Simulation summary

Compound & Space group & Case & Method & Remark & Result \\
\hline
the W adatom on Si/W-terminated C11b WSi2(103) & - & ideal cut & r2SCAN + transition-state theory with r2SCAN vibrations & this method missed its lab check on pure metals' adatoms; its lowest form is W on Si's site plus Si adatom; this ideal face wouldn't be stable in equilibrium & log10 D$_{defect}$ (cm²/s) at 300 °C, ∥ [010] -7.3 \\
the Si vacancy on Mo/Si-terminated C11b MoSi2(103) & - & ideal cut & r2SCAN + transition-state theory with r2SCAN vibrations & this method missed its lab check on pure metals' adatoms; may include the magnetism of the slab's underside; uses lower magnetic states in which it wasn't relaxed; this ideal face wouldn't be stable in equilibrium & log10 D$_{defect}$ (cm²/s) at 300 °C, ∥ [010] -10.7 \\
Al$_3$Ir & P6$_3$/mmc, No. 194 & Ir vacancy ($\mathrm{V_{Ir}}$) & RPBE + transition-state theory with r2SCAN vibrations & the same calculation in r2SCAN missed its lab check on diffusion in compounds; a lower path may exist; may depend on the cell's size; may not be converged with the cell's size; the crystal distorts easily, so it may depend on the cell & log10 of the defect diffusion coefficient along the c axis in cm²/s at 300 °C -24.3 \\
vacant Nb site on the (11$\bar{2}$0) surface of C40-phase NbSi$_2$ with mixed Nb/Si termination & - & most stable bulk-truncated termination & r2SCAN + transition-state theory with r2SCAN vibrations & this method missed its lab check on pure metals' adatoms; a lower path may exist; may not be converged with the cell's size; this ideal face wouldn't be stable in equilibrium & log10 D$_{defect}$ (cm²/s) at 300 °C, ⊥ [001] -18.9; common logarithm of the surface mass-transport product δD (cm³/s) across [001] in stoichiometric material at 100 °C -40.3; common logarithm of the surface mass-transport product δD (cm³/s) across [001] in stoichiometric material at 300 °C -28.7; common logarithm of the surface mass-transport product δD (cm³/s) across [001] in stoichiometric material at 400 °C -25.5 \\